DFT results

1. FeNO4 [C2]: PBEsol avg. NN distance at the N site (4 neighbors) 1.374 Å